Within DFT (r2SCAN), O bound to a monovacancy in Os (space group P6_3/mmc) (O adjacent to 3 Os) is found to have a ħω_min of the three O normal modes (frozen host) of 65 meV, an intermediate ħω of the three localized O modes in a rigid host lattice of 65 meV and a highest of the three localised-mode energies of oxygen (frozen host) of 68 meV.
O migration by the interstitial mechanism in WC (space group P-6m2) (at the highest saddle for diffusion in three dimensions, O next to 1 C and 1 W) was studied in DFT (r2SCAN), where its lower local-mode energy ħω_⊥ of oxygen transverse to the path (frozen host) equals 72 meV and its higher vibrational energy ħω of O perpendicular to the migration path (host atoms fixed) equals 109 meV.
O bound to a monovacancy in Nb (space group Im-3m) (O adjacent to 5 Nb) was studied in DFT (r2SCAN), where its ħω_min of the three O normal modes (frozen host) equals 51 meV, its intermediate ħω of the three localized O modes in a rigid host lattice equals 51 meV and its highest of the three localised-mode energies of oxygen (frozen host) equals 52 meV.
Within DFT (r2SCAN), O trapped at a vacancy of Si in RhSi (space group Pnma) (O next to 2 Si and 1 Rh) is found to have a ħω_min of the three O normal modes (frozen host) of 39 meV, an intermediate ħω of the three localized O modes in a rigid host lattice of 49 meV and a highest of the three localised-mode energies of oxygen (frozen host) of 51 meV.
Within DFT (r2SCAN), O bound to a monovacancy in Zr (space group P6_3/mmc) (O adjacent to 5 Zr) is found to have a ħω_min of the three O normal modes (frozen host) of 45 meV, an intermediate ħω of the three localized O modes in a rigid host lattice of 50 meV and a highest of the three localised-mode energies of oxygen (frozen host) of 52 meV.
The bound O–vacancy pair, with the vacancy on the Ta site, in TaC (space group Fm-3m) (5 Ta neighboring O, with off-lattice displacement of host C) was studied in DFT (r2SCAN), where its ħω_min of the three O normal modes (frozen host) equals 38 meV, its intermediate ħω of the three localized O modes in a rigid host lattice equals 38 meV and its highest of the three localised-mode energies of oxygen (frozen host) equals 50 meV.
Within DFT (r2SCAN), the bound O–vacancy pair, with the vacancy on the Al site, in TiAl3 (space group I4/mmm) (lowest-energy Al site, O coordinated by 2 Al and 2 Ti) is found to have a ħω_min of the three O normal modes (frozen host) of 33 meV, an intermediate ħω of the three localized O modes in a rigid host lattice of 45 meV and a highest of the three localised-mode energies of oxygen (frozen host) of 65 meV.
O in an interstitial position (O_{i}) in Pd2Si (space group P-62m) (ground-state configuration, O in 2-fold Si coordination, matrix Si forced out of lattice positions) was studied in DFT (r2SCAN), where its ħω_min of the three O normal modes (frozen host) equals 21 meV, its intermediate ħω of the three localized O modes in a rigid host lattice equals 23 meV and its highest of the three localised-mode energies of oxygen (frozen host) equals 90 meV.
Within DFT (r2SCAN), O in an interstitial position (O_{i}) in Ru2Al3 (space group I4/mmm) (other low-energy O position, 2 Al + 4 Ru coordination, distance to nearest ideal Al site 1.54 Å) is found to have a ħω_min of the three O normal modes (frozen host) of 49 meV, an intermediate ħω of the three localized O modes in a rigid host lattice of 49 meV and a highest of the three localised-mode energies of oxygen (frozen host) of 71 meV.
Within DFT (r2SCAN), O migration by the interstitial mechanism in TiSi (space group Pnma) (at the highest saddle for diffusion along [010], O next to 1 Si and 2 Ti) is found to have a lower local-mode energy ħω_⊥ of oxygen transverse to the path (frozen host) of 67 meV and a higher vibrational energy ħω of O perpendicular to the migration path (host atoms fixed) of 95 meV.
Interstitial O in Ru (space group P63/mmc) (most stable site, O next to 4 Ru) was studied in DFT (r2SCAN), where its ħω_min of the three O normal modes (frozen host) equals 78 meV, its intermediate ħω of the three localized O modes in a rigid host lattice equals 78 meV and its highest of the three localised-mode energies of oxygen (frozen host) equals 94 meV.
Within DFT (r2SCAN), O migration by the interstitial mechanism in Ag (space group Fm-3m) (at the highest saddle for diffusion in three dimensions, O next to 4 Ag) is found to have a lower local-mode energy ħω_⊥ of oxygen transverse to the path (frozen host) of 54 meV and a higher vibrational energy ħω of O perpendicular to the migration path (host atoms fixed) of 54 meV.